First-principles data

When an unsupported (010) nanosheet comprising 6 cationic layers of orthorhombic Pbcn-Hf<sub>0.5</sub>Zr<sub>0.5</sub>O<sub>2</sub> (indexed on a 4.9 × 5.7 × 5.2 Å cell, Hf and Zr in alternate planes, with 1 H2O taken up on each face per 26 Å² cell) is calculated with r²SCAN+rVV10 (remark: not checked against measurements; it may have no barrier to the lower form; only metastable), the surface stress along the 4.95 Å cell edge (tensile positive) is -0.39 N/m, the diagonal component of the surface stress tensor perpendicular to the 4.95 Å lattice vector (tension taken as positive) is -0.60 N/m and the absolute value of the shear surface stress τ<sub>xy</sub> with x parallel to the 4.95 Å lattice vector is 0.66 N/m.